Calculated properties

1. MgCdZn2Te4 (I-42m), Sb substituting for Te, 1 in 16: r²SCAN lattice constant a 6.240 Å, lattice constant c 12.90 Å, mean distance from the doped site to its 4 nearest neighbours 2.703 Å, change in volume per atom -0.166 %
2. GeBi2Se4 (R3m): r2SCAN+rVV10 volume 27.3 Å³/atom
3. CdSn2O2Br2, isolated sheet: HSE12s theoretical widest gap near the Fermi level 3.325 eV, theoretical gap between filled and empty levels 3.325 eV
4. HfRuNiSi2 (I-4m2), neutral antisite Ni on the Hf sublattice, 25-atom supercell, elemental reference states: BEEF-vdW (remark: doubtful: it includes the strain energy of another functional's geometry) defect formation energy 2.76 eV
5. TaRh2 (C2/m): optPBE-vdW density of states within about 0.4 eV of the Fermi level 1.145 states/eV per atom
6. Y6RhZn (C2/m): LDA density of states within about 0.4 eV of the Fermi level 1.293 states/eV per atom
7. Sr2TeSe5 (Cmm2): r2SCAN+rVV10 onset of strong absorption (10 per μm) 2.009 eV, reflectance at 589 nm 36.55 %, refractive index at 589 nm 3.980, extinction coefficient at 589 nm 0.536, refractive index at 193 nm 1.803, extinction coefficient at 193 nm 1.787
8. Ti2NbRu3 (P4/mmm), Ru-site Pd (site 3 of 4), dopant: Pd, 16.7%: GGA-PBEsol density of states within about 0.4 eV of the Fermi level 0.864 states/eV per atom
9. Ba4Zn4N (I4/mmm), neutral N vacancy defect, 36-atom supercell, elemental reference states: GGA-PBEsol defect formation energy 1.10 eV
10. Mg3YCu8 (P1), neutral Cu vacancy (site 3 of 4), 36-atom cell: GGA-PBEsol density of states within about 0.4 eV of the Fermi level 0.457 states/eV per atom
11. LaCu2O4 (I4_1/a), neutral Cu vacancy defect, 28-atom supercell: r2SCAN+D4 density of states within about 0.4 eV of the Fermi level 0.182 states/eV per atom, spin polarisation near the Fermi level 27.28 %, net spin moment of the cell 0.999 μB, largest spin moment on one atom 0.489 μB
12. Y2Hf3Zn2 (R3m), Zn-site In (next to 4 Hf, 4 Y and 3 Zn), 1 in every 8 substituted: TM density of states within about 0.4 eV of the Fermi level 0.724 states/eV per atom